HSE06 hybrid DFT gives niobium substituting for tantalum in trirutile O₆Ta₂V (site fraction 1/8) (remark: not the ground state) a substitutional energy of 0.73 eV.
HISS gives the (0 0 1) facet of yttrium(III) telluride (Y₂Te₃) (No. 70) (film thickness 6.4 Å) a calculated smallest direct gap of 2.148 eV.
PET-OMat-S (machine-learned potential) predicts that Al₃Hf₂NiPt₂Ti (No. 38) has a V/N of 16.5 Å^3/atom.
r2SCAN meta-GGA gives the Ca₄GeS₅(1 0 0) surface (No. 79) (film thickness 17.7 Å) an electron affinity (EA) of 1.97 eV.